Calculated properties

compound & case & method & remark & energy change on moving the solute from a substitutional site in bulk CuAl$_{2}$ to the segregation site [eV] \\
\hline
P-for-Al substitution at the (211) twin boundary in θ-CuAl$_{2}$ & substitutional at an Al site 3.0 Å from the GB plane, one solute per 0.74 nm² & DFT-r2SCAN & not checked against measurements & 0.03 \\